Calculated properties

Compound & Space group & Case & Theory & Remark & Result \\
\hline
an adatom of Pt on free-standing monolayer 2H-MoTe2 & - & - & rev-vdW-DF2 & the same atoms are lower as another defect; not checked against measurements & binding energy of the free neutral atom to the sheet (positive if bound) 3.54 eV \\
interstitial F at the Σ3 (112)[1-10] symmetric tilt grain boundary in CsCl-type RhAl & - & one solute atom per 0.87 nm² & RPBE & not checked against measurements & segregation energy from an interstitial site in bulk RhAl (negative if bound) (most stable site) -1.48 eV \\
CO⁺ + Fe⁻ ion-pair channel in gas-phase electron–Fe(CO) collisions & - & - & B2GP-PLYP-D3(BJ)//ωB97X-D3(BJ) & not checked against measurements; a ground state's spin is unsure; the neutral has a lower form & thermochemical threshold energy at 0 K 14.27 eV \\
amorphous SiO₂ after drying, with 1.4 free OH/nm² and exposed, strained Si centers & - & C atom (bonded to 3 H and Al; one of 2 alike) of intact adsorbed AlMe3, 0.69 nm⁻² coverage & PBEsol ΔSCF on r2SCAN+rVV10 geometries & its lab check passed, but had no case like this; one small patch, and a learned potential made the glass; the surface is metastable, as it has a lower form; partly dissociated, with a bond stretched by over 18%; at best metastable, as a reacted form is lower & core-level C 1s binding energy (from the vacuum level of the adsorbate-free surface, calibrated to one measured line) 289.73 eV \\
3C-silicon carbide & - & In-on-C substitution (In(C)), +2 charge state with 3 unpaired e⁻ & GGA-PBEsol & its small supercell probably lowers the symmetry; from a small supercell, whose images affect the defect strongly & distance from In to Si (the 4 nearest Si) 2.35 Å; stretching force constant between In and Si (the 4 nearest Si) 11.7 eV/Å² \\
Si(100)-(2×1):Cl with one Cl on each dimer atom & - & etch step Cl2(g) → Cl (held as an anion, near the surface but with no covalent bond to it) + Cl (on a further Si and a further Si), with the surface's Si-Si parted (the first reaction of Cl2 near the Ge-Si back bond of (*Si)2(*SiCl)GeCl; Ge in place of the reacting Si atom), cell area 1.18 nm² & r2SCAN+rVV10 & this method missed its lab check on barriers; another bond may react more easily & activation barrier (from the adsorbed state) 0.80 eV; transition-state energy (relative to the separated reactants) 0.60 eV; reverse barrier 0.39 eV; overall barrier (largest rise from any state to a later one) 0.80 eV \\
β-Si3N4 & P63/m & P on Si's site next to interstitial H, net spin 1 μB at charge -1 and 0 μB at charge -2 & r²SCAN & it has rearranged away from the named sites; one charge is never the lowest (negative U) & mass-weighted displacement ΔQ between the charge states (-1/-2) 2.08 amu^½ Å; largest displacement of an atom between the charge states (-1/-2) 0.25 Å \\
gas-phase abstraction reaction of SnCl₄ with CH₃ to give SnCl₃ and CH₃Cl & - & - & CCSD(T)//ωB97X-D3(BJ) & the same calculation in ωB97M-V missed its lab check on activation energies; its basis overbinds saddles with such heavy atoms, so the barrier is probably too low & activation enthalpy at 298 K (from separated reactants, doublet path) 55.8 kJ/mol \\
+2 charge state of the peroxide created when holes self-trap in amorphous 10:1:1 In-Ga-Zn oxide & - & located within a few Å of an O atom contributing to the VBM, whose bonds were originally 1.99 Å to Zn and 2.00 and 2.05 Å to In & r²SCAN & a learned potential made the glass; not checked against measurements, and a related check on crystals missed; one site in one model; includes a lasting rearrangement of the glass; the holes would rather be in the valence band & transition level below conduction band (+2/0) 1.20 eV; transition level above valence band (+2/0) -0.10 eV \\
polar orthorhombic (Pca21) ZrO2 with Y on 6.25% of the cation sites and Ta on 6.25% of the cation sites & - & stress-free, one quasi-random Zr28Y2Ta2O64 cell, uniform polarization reversal with oxygen crossing the cation planes, through Pbcm & HSE06 on r2SCAN+rVV10 geometries & - & computed band gap (at the transition state) 5.24 eV \\
trigonal tellurium & - & Al interstitial (Alᵢ) & HSE & a lower state may be missing; a further charge may be stable; this method missed its lab check & lowest stable charge 0.00 e \\
gaseous ZrMe(OMe) & - & name: methoxo(methyl)zirconium & ωB97M-V without VV10//ωB97X-D3(BJ) & a ground state's spin is unsure & dipole moment 1.01 D \\
Nb,N-codoped polar orthorhombic HfO₂ (Pca2₁) with Nb on 12.5% of cation sites and N on 6.25% of anion sites & - & zero pressure, one Hf₂₈Nb₄O₆₀N₄ SQS & HSE & not checked against measurements & Hill bulk modulus 218 GPa; Hill shear modulus 117 GPa \\
the gas-phase reaction Al(CH2CHCH2)Cl2 → Al(CH2CHCH2)Cl + Cl & - & - & a collision-limit estimate on ωB97M(2)//PBE0-D3(BJ) with Lindemann falloff & not checked against measurements & log10 of an upper bound on the rate constant in s⁻¹ (300 °C, in 100 Pa of N2) -27.7 \\
freestanding (100)-oriented ZrO₂ thin film 6 cation layers thick, cut from the ferroelectric orthorhombic Pca2_1 phase & - & clean 1×2 slab, polar direction c, 1 V_O and 1 substitutional Sr on Zr sites per 51 Å² cell, dopants in cation layer 1 (surface) & r2SCAN on r2SCAN+rVV10 geometries & the same calculation in r2SCAN+rVV10 missed its lab check; the doped film is only metastable with the dopants in the middle & segregation energy from the film's middle (negative if favorable) -1.843 eV per Sr \\
amorphous InGaZnO₄ & - & Zn atom (bonded to 4 O; 3.80 Å from the defect) at an O vacancy holding one H (charge -1; as H on metal; the missing O was bonded to 1 In, 1 Ga and 1 Zn; nearest metals In at 1.6 Å, Ga at 1.7 Å, Zn at 2.5 Å, Zn at 2.7 Å and Ga at 3.7 Å) & LAK on r2SCAN geometries & such values missed their lab check; a learned potential made the glass; metals trap two of the electrons, and in HSE06 such forms are almost never as stable as charge +1 & quadrupole coupling C_Q of ⁶⁷Zn 21.4 MHz \\
ZrN & Fm-3m & Ru migration by the vacancy mechanism, on Zr's site, paired with a vacancy of Zr, rich limits set by the pure elements or spontaneous vacancies, ignoring other compounds & r²SCAN & this method missed its lab check; a lower path may be missing; diffusion in real samples may be far faster & activation energy of diffusion with equilibrium vacancies (Zr-rich) 4.75 eV; activation energy of diffusion with equilibrium vacancies (N-rich) 2.53 eV \\
a-InGaO (In:Ga = 2:1) & - & O atom (bonded to 2 In and 2 Ga; 3.59 Å from the defect) at an O vacancy holding one H (charge +1; as H on metal; the missing O was bonded to 3 In and 1 Ga; nearest metals In at 2.1 Å, Ga at 2.1 Å, In at 2.4 Å, In at 2.6 Å and In at 3.3 Å) & HSE06 on r2SCAN geometries & such values missed their lab check; a learned potential made the glass & quadrupole coupling C_Q of ¹⁷O 3.93 MHz \\
Si(nPr)Cl3 adsorbed on bare Ru(0001) & - & undissociated, 0.99 molecules/nm² & rev-vdW-DF2 & at best metastable, as a reacted form is lower in r2SCAN+rVV10 & shortest bond from adsorbate Cl to surface Ru 2.60 Å \\
gaseous AlOI & - & name: iodooxoaluminium & ωB97X-D3(BJ) & - & zero-point energy 0.112 eV \\
gas-phase dissociative electron attachment e⁻ + CoCp(CO)(NH3) → Co(CO)(NH3) + Cp⁻ & - & - & PBE0-D3(BJ)//ωB97X-D3(BJ) & not checked against measurements; the double hybrid and the other functionals disagree; a ground state's spin is unsure & thermochemical threshold energy at 0 K 1.07 eV \\
the transition state of the gas-phase ligand exchange In(CH3)3 + Si2H6 → InH(CH3)2 + CH3SiH2SiH3 & - & singlet path & ωB97X-D3(BJ) & - & Si-C distance (forming bond) 2.23 Å; Si-C Mayer bond order (forming bond) 0.63 \\
arsenic–indium neutral-atom pair in isolation & - & pair potential normalized to the Coulomb repulsion of the bare nuclei, lowest electronic state obtained & scalar-relativistic r2SCAN & not checked against measurements & screening function (0.3 Å apart) 0.126; screening function (0.35 Å apart) 0.0993; screening function (0.4 Å apart) 0.0802; screening function (0.45 Å apart) 0.0639; screening function (0.5 Å apart) 0.0507; screening function (0.6 Å apart) 0.0336 \\
amorphous MoO3 with 4.1 OH per nm² (a model of molybdenum's native oxide) & - & acetylacetone (enol) adsorbed, 1.46 nm² cell & r2SCAN+rVV10 & a structure isn't fully relaxed; one patch of a glass that a learned potential made & shortest distance from the molecule's O to the surface's Mo 2.24 Å; shortest distance from the molecule's H to the surface's O 2.02 Å; elongation of the molecule's most stretched C-O bond on adsorption 4 %; net Bader charge of the adsorbed molecule 0.17 e \\
gaseous CH2FCH2F & - & name: 1,2-difluoroethane & r2SCAN-D4//ωB97X-D3(BJ) & - & adiabatic ionization energy 10.97 eV \\
W(110) (bare) against a-Si₃N₄ terminated by NH₂ at 4.3 per nm² and NH at 4.3 per nm² & - & initial uptake of tetrakis(ethylmethylamido)hafnium after the inhibitor aniline (100 Pa; a full layer wherever it stays), 10 Pa precursor partial pressure & transition-state theory on rev-vdW-DF2//r2SCAN+rVV10 (no better than guessing on published processes) & this method missed its lab check on sticking probabilities; first steps on ideal surfaces, not a film's selectivity; one patch of a glass that a learned potential made; the slab has a lower form; this approach missed its lab check on selectivity; uptake on W(110) is rough & log10 of the uptake rate on W(110) over that on Si3N4 (150 °C) -2.2; log10 of the uptake rate on W(110) over that on Si3N4 (250 °C) -2.2; log10 of the uptake rate on W(110) over that on Si3N4 (350 °C) -2.2 \\
Cu₂O(100) with a bridging OH density of 5.6 nm⁻², as a model of the native oxide on Cu & - & reaction AlMe2(OiPr) → AlMe(OiPr)* + Me* (AlMe2(OiPr) = isopropoxodimethylaluminium), 1.43 nm² periodic slab, gas held at 10 Pa & transition-state theory on optB88-vdW//r2SCAN+rVV10 & r2SCAN+rVV10 missed its lab check on sticking probabilities; includes a rearrangement of the surface; the product can fall back, so it assumes a further step that takes 1 s; with estimated vibrations & log10 of the net rate per site in s⁻¹, ignoring competing reactions (150 °C) -1.1; log10 of the net rate per site in s⁻¹, ignoring competing reactions (250 °C) -1.0; log10 of the net rate per site in s⁻¹, ignoring competing reactions (350 °C) -3.0; log10 of the net rate per site in s⁻¹, ignoring competing reactions (450 °C) -4.7 \\
wurtzite GaN with Mg on 4.17% of the cation sites and Nb on 2.08% of the cation sites & - & stress-free, one quasi-random Ga45Mg2NbN48 cell, single domain & r2SCAN+rVV10 & - & clamped-ion piezoelectric constant e33 -0.86 C/m²; internal-strain part of the piezoelectric constant e33 1.72 C/m²; clamped-ion elastic constant C33 450 GPa \\
Cu(111) with an adatom & - & reaction Cu* + 2 HCl(g) + NH3(g) → CuCl2(NH3)(g) + H2(g) at the added Cu atom (originally bonded to 3 Cu), 1.37 nm² cell & rev-vdW-DF2//r2SCAN+rVV10 & not checked against measurements & overall reaction energy per atom removed -0.53 eV \\
Zr in place of one Si atom 4.6 Å below the Si-terminated NiSi2(111) surface & - & - & rev-vdW-DF2 & this method missed its lab check on pure metals & substitution energy (Zr taken from solid Zr, Si returned to solid Si) 0.10 eV \\
B2 LaMg & Pm3̄m, cubic & relaxed using the r2SCAN functional & PBEsol + Boltzmann transport with a constant mean free path & not checked against measurements & transverse orbital magnetoresistance Δρ/ρ (averaged over three axes, with field times mean free path at 100 T nm) 0.56 %; transverse orbital magnetoresistance Δρ/ρ (averaged over three axes, with field times mean free path at 1000 T nm) 13 %; longitudinal orbital magnetoresistance Δρ/ρ (averaged over three axes, with field times mean free path at 100 T nm) 0.36 %; longitudinal orbital magnetoresistance Δρ/ρ (averaged over three axes, with field times mean free path at 1000 T nm) 9.3 % \\
A-type lanthanum oxide & - & La vacancy (V(La)), charge 0, spin 1/2, about C1 symmetry, nucleus: O with 1 O at 1.33 Å and 5 La at 2.78 to 2.91 Å, 1.33 Å from the atom with the most spin & PBEsol on HSE06 geometries & a lower, rearranged state exists; the state is in doubt; the sign means little, as η is near 1 & quadrupole coupling eQVzz/h of ¹⁷O -13.1 MHz \\